DFT results

We ran PBE+D3(BJ) on SiCO₄ in Cmmm, no. 65 (remark: doubtful) and found that its hole mass (harmonic mean over directions) is 1.670 m_e. When ordered PbZr₀.₅Ti₀.₅O₃ in R3m, no. 160 (+1.6% biaxial strain parallel to (0001)) is calculated with GGA-PBEsol, the hole mass (harmonic mean over directions) is 0.628 m_e, the energy relative to the unstrained cell is 5.617 meV/atom and the mean in-plane stress, positive in tension is 4.425 GPa. We ran GGA-PBE on TiSi₃O₈ in C2/m, no. 12 and found that its hole mass (harmonic mean over directions) is 1.520 m_e. When β-NaFeO2-type zinc germanium nitride (+4.5% biaxial strain parallel to (001)) is calculated with GGA-PBEsol, the hole mass (harmonic mean over directions) is 0.358 m_e, the energy relative to the unstrained cell is 50.09 meV/atom and the mean in-plane stress, positive in tension is 14.86 GPa. We ran GGA-PBEsol on lithium zinc phosphate in I-4, no. 82 (-2% [001] uniaxial strain) and found that its hole mass (harmonic mean over directions) is 2.781 m_e, its energy relative to the unstrained cell is 0.654 meV/atom and its uniaxial stress, positive in tension is -0.781 GPa. We ran r²SCAN on Li6O2ClBr in P4/mmm (+2% biaxial strain in the (001) plane, other dimensions held) (remark: doubtful) and found that its hole mass (harmonic mean over directions) is 1.231 m_e. When SnHfSrBaO₆ in Pmmm, no. 47 (-1.6% [010] uniaxial strain) is calculated with GGA-PBEsol, the hole mass (harmonic mean over directions) is 1.145 m_e. When elpasolite BiNaCs₂F₆ in Fm-3m, no. 225 is calculated with WC, the hole mass (harmonic mean over directions) is 5.781 m_e. We ran GGA-PBE on TiNaKF₆ in F-43m, no. 216 (remark: doubtful) and found that its hole mass (harmonic mean over directions) is 5.051 m_e. We ran GGA-PBE on ordered Si₀.₅Sn₀.₅ in R3m, no. 160 (-1% biaxial strain parallel to (0001)) and found that its hole mass (harmonic mean over directions) is 0.083 m_e, its energy relative to the unstrained cell is 2.400 meV/atom and its mean in-plane stress, positive in tension is -1.374 GPa. When lutetium pyrosilicate in Fd-3m, no. 227 (+1% [110] uniaxial strain) is calculated with GGA-PBEsol (remark: doubtful), the hole mass (harmonic mean over directions) is 1.314 m_e. When In4AlP5 in Imm2 (at 8 GPa) is calculated with GGA-PBE, the hole mass (harmonic mean over directions) is 0.229 m_e. We ran MS2 on AlB2N3 in Cm and found that its hole mass (harmonic mean over directions) is 1.076 m_e. We ran rev-vdW-DF2 on Zn₃GeO₄ in R3m, no. 160 (remark: doubtful: the gap is so narrow that the bands may be inverted) and found that its hole mass (harmonic mean over directions) is 5.115 m_e. We ran LDA on ordered Hf₀.₅Ti₀.₅F₄ in P2, no. 3 (remark: doubtful) and found that its hole mass (harmonic mean over directions) is 5.416 m_e. We ran mBJ on HfZrTi2O8 in C222 (+3% uniaxial strain along [010], other dimensions held) (remark: doubtful) and found that its hole mass (harmonic mean over directions) is 4.029 m_e. When ordered ZnHf₀.₅Ti₀.₅O₃ in C2/m, no. 12 is calculated with GGA-PBEsol (remark: doubtful), the hole mass (harmonic mean over directions) is 0.817 m_e. When Ga3AlN4 in Pm (-1.5% biaxial strain in the (001) plane) is calculated with PBE+D3(BJ), the hole mass (harmonic mean over directions) is 0.536 m_e. We ran r²SCAN on Sn₅CdS₆ in Pm, no. 6 (+0.75% biaxial strain parallel to (010)) and found that its hole mass (harmonic mean over directions) is 0.365 m_e. When SnPb₂I₆ in P3m1, no. 156 (+3% biaxial strain parallel to (0001)) is calculated with rev-vdW-DF2 (remark: doubtful), the hole mass (harmonic mean over directions) is 1.780 m_e. We ran GLLB-SC on GaCuPCl in I2₁2₁2₁, no. 24 (-1% biaxial strain parallel to (001)) and found that its hole mass (harmonic mean over directions) is 0.635 m_e. We ran r²SCAN on BaCaTi2O6 in P4/mmm (at 8 GPa) (remark: doubtful) and found that its hole mass (harmonic mean over directions) is 1.182 m_e. We ran SCAN on ordered Ga₀.₅Al₀.₅Sb₀.₂₅As₀.₇₅ in P-4m2, no. 115 and found that its hole mass (harmonic mean over directions) is 0.160 m_e. When ordered W₀.₂₅Mo₀.₇₅S₂ in P-6m2, no. 187 is calculated with rSCAN, the hole mass (harmonic mean over directions) is 0.768 m_e.